First-principles data

DFT-PBEsol run on Mo₄V₅ (No. 139), neutral Mo-on-vanadium antisite defect (next to 4 Mo and 4 V), 27-atom cell, Mo-rich finished: formation energy = -0.36 eV
DFT-PBEsol run on Tl₂Li₅ (No. 166), neutral Li vacancy (site 2 of 3), 28-atom cell, Li-rich finished: formation energy = 0.99 eV
DFT-r2SCAN run on ordered YSc₂.₅In₀.₅N₄ (No. 12), neutral Sc vacancy (site 3 of 3), 32-atom cell, from the pure elements finished: formation energy = 9.61 eV
DFT-PBEsol run on Ga2Al2AsSb3 (Pmm2), neutral Al vacancy, 32-atom cell, from the pure elements finished: formation energy = 2.53 eV
PET-OMat-S (machine-learned potential) run on Al₄Cu₃PdLa₂ (No. 115), neutral La-on-Cu antisite defect (4-fold site), 40-atom cell, from the pure elements finished: formation energy = 1.20 eV
DFT-PBEsol run on RhBa₂ (No. 164), neutral Rh interstitial, 36-atom cell, Rh-rich (remark: doubtful: the cells may differ in a second way, such as a distortion that only some of them made, so their differences needn't come from the stated change) finished: formation energy = 0.79 eV
PET-OMat-S (machine-learned potential) run on Ta₅HfC₅ (No. 12), neutral interstitial B, 33-atom cell, from the pure elements finished: formation energy = -0.88 eV
r2SCAN+rVV10 run on GaMnMoC (No. 186), neutral Mo vacancy, 32-atom cell, from the pure elements finished: formation energy = 1.87 eV
DFT-PBEsol run on SnInLa₁₄ (No. 123), neutral In interstitial, 32-atom cell, from the pure elements finished: formation energy = 0.39 eV
N12 run on Ta2NbMo3 (P4/mmm), neutral Ta vacancy, 24-atom cell, from the pure elements finished: formation energy = 4.98 eV
DFT-r2SCAN run on Hf4ZrS9Se (P3m1), neutral Hf vacancy (site 2 of 4), 60-atom cell, from the pure elements (remark: doubtful: it includes the strain energy of another functional's geometry) finished: formation energy = 6.76 eV
DFT-r2SCAN run on ordered Sn₀.₅Si₃.₅Ge₃C (No. 44), neutral Sn-on-Si antisite defect (next to 4 Ge), 32-atom cell, from the pure elements finished: formation energy = 1.34 eV
PET-OMAD-S (machine-learned potential) run on TaWSe4 (Pmma), neutral W-on-Se antisite (next to 2 Ta and 1 W), 24-atom cell, from the pure elements (remark: doubtful: it includes the strain energy of another functional's geometry) finished: formation energy = 5.13 eV
DFT-HSE06 run on GaCrTaC (No. 187), neutral interstitial H, 32-atom cell, from the pure elements (remark: doubtful: it includes the strain energy of another functional's geometry) finished: formation energy = 0.47 eV
r2SCAN+D3(BJ)-ATM run on ordered In₀.₂₅Al₀.₇₅P₀.₂₅As₀.₇₅ (No. 156), neutral interstitial H, 48-atom cell, from the pure elements (remark: doubtful: it includes the strain energy of another functional's geometry) finished: formation energy = 1.96 eV
PET-OMAD-S (machine-learned potential) run on Ga₄Cu₃InO₈ (No. 25), neutral In-on-Ga antisite defect (site 1 of 2), 32-atom cell, from the pure elements finished: formation energy = 1.49 eV
DFT-r2SCAN run on Al₂B₄N₃P₃ (No. 21), neutral N vacancy (next to 2 B), 48-atom cell, from the pure elements finished: formation energy = 3.81 eV
HSE06+D3(BJ) run on In₃BiSb₂Te₉ (No. 1), neutral Te vacancy (site 3 of 9), 30-atom cell, from the pure elements (remark: doubtful: it includes the strain energy of another functional's geometry) finished: formation energy = 2.11 eV
N12 run on MoW₂TaSe₈ (No. 8), neutral Se-on-W antisite defect (site 2 of 2), 24-atom cell, from the pure elements (remark: doubtful: it includes the strain energy of another functional's geometry) finished: formation energy = 3.74 eV
PET-OMat-S (machine-learned potential) run on CoSmSi₃ (No. 42), neutral Co-on-Sm antisite defect, 30-atom cell, from the pure elements finished: formation energy = 3.96 eV
DFT-PBEsol run on ordered Hg₀.₂₅Zn₀.₇₅S₀.₇₅Te₀.₂₅ (No. 160), neutral S vacancy (site 3 of 3), 32-atom cell, from the pure elements (remark: doubtful) finished: formation energy = 3.66 eV
MACE-MPA-0 (machine-learned potential) run on ordered Ta₀.₇₅Nb₀.₂₅Co₃ (No. 187), neutral Co-on-Ta antisite defect (site 2 of 2), 48-atom cell, from the pure elements finished: formation energy = 1.66 eV
DFT-PBEsol run on AlCr₈Zr₃ (No. 156), neutral Cr vacancy (site 2 of 4), 36-atom cell, from the pure elements finished: formation energy = 2.03 eV
DFT-r2SCAN run on V2FePt6 (P-62m), neutral Fe-on-V antisite, 27-atom cell, from the pure elements (remark: not the ground state; doubtful: it includes the strain energy of another functional's geometry) finished: formation energy = 0.62 eV